DFT results

Calculations on Co on Ge's site in rutile GeO2 [P42/mnm] (charge -1, atom: Ge with 6 O at 1.85 to 1.92 Å, 2.8 Å from the defect) with PBEsol ΔSCF on r2SCAN geometries (remark: such values missed their lab check) yield a Ge 2p core-level shift relative to the perfect crystal of -0.55 eV.
With r2SCAN ΔSCF on HSE06 geometries, we obtain for a Ge atom (bonded to 4 Si at 2.38 to 2.40 Å; 2.6 Å from the defect's centre; 7.7 Å into the Si0.5Ge0.5 from the other interface) at interstitial H (charge -1; 7.5 Å into the Si0.5Ge0.5 from the interface) in a stack of pseudomorphic Si0.5Ge0.5 on Si(001) (remark: atoms' shifts narrowly missed their lab check; one small model of the interface) a Ge 2p core-level shift relative to the mean binding energy inside defect-free Si₀.₅Ge₀.₅ of -0.32 eV.